First-principles data

[PBEsol] LaGaGe in P6/mmm, No. 191: phonon-limited resistivity at 300 K = 53 μΩ cm
[PET-OMAD-S (machine-learned potential)] Ag₂Al₂S₂TeSe in P1, No. 1: bulk modulus = 58 GPa
[PET-OMAD-S (machine-learned potential)] Cd₂PbHgSTe₃ in Pm, No. 6: energy of formation = -0.3 eV/atom
[PET-MAD-S 1.6 (machine-learned potential)] Na₂PbGeTe₄ in I4̄2m, No. 121: bulk modulus = 23 GPa
[HSE06] MgPt6Sn in P4/mmm: volume = 16 Å³/atom
[r2SCAN] ordered In₀.₆₂₅Ga₀.₃₇₅N in Cm, No. 8: highest zone-centre vibration of the computed cell = 658.8 cm⁻¹
[DD-PBE0+SOC] MgZn5O6 in P3m1: calculated smallest direct gap = 3.464 eV
[PBEsol] SrLaCu2As2 in P-3m1: volume = 21 Å³/atom
[optPBE-vdW] MoInOCl₄ in C2, No. 5: net moment = 0.1 μB/atom
[rVV10] GeSnS2Se2 in Cm: lowest optical phonon at the zone centre (negative if imaginary) = 66.89 cm⁻¹
[PBEsol] HfSn₂ in I4/mcm, No. 140: lowest optical phonon at the zone centre (negative if imaginary) = 54.12 cm⁻¹
[r2SCAN] BaGeAs2O8 in C2/m, -3% biaxial strain in the (001) plane, other dimensions held: shortest distance from Ge to its first shell of neighbours = 1.835 Å, longest distance from Ge to its first shell of neighbours = 1.876 Å
[r2SCAN] B₅PAs₃Sb in R3m, No. 160: mean electron mass = 0.31 m_e
[AM05] ordered PbS₀.₈Se₀.₂ in I4/mmm, No. 139: calculated smallest direct gap = 0.248 eV
[r2SCAN] Ti₇Mo in P4/mmm, No. 123: density of states within about 0.2 eV of the Fermi level = 1.850 states/eV per atom
[rVV10] Pb₃SnS₄ in Amm2, No. 38, (001) in-plane biaxial strain of +1.6%: energy relative to the unstrained cell = 5.023 meV/atom, mean in-plane stress, positive in tension = 1.834 GPa